1. gaseous InCl2(OPh)⁺, doublet, cation of: dichloro(phenoxo)indium: ωB97X-D3(BJ) distance from the In centre to the nearest ligand Cl atom 2.238 Å, longest In(center)–Cl(ligand) distance 2.252 Å, d(In–O) 2.085 Å, Cl–In–Cl angle 141 °, smallest Cl–In–O bond angle 107 °, maximum Cl–In–O valence angle 112 °
2. the (21-31) twin boundary in AlB2-type TiB2: LDA + Landauer transport (remark: the same calculation in r2SCAN missed its lab check on pure metals' clean boundaries; its magnetic state is unsure) AR 4.81 fΩ m², average probability of electron reflection 62.2 %, specific Landauer conductance (per unit area) 0.1292 ×10¹⁵ S/m²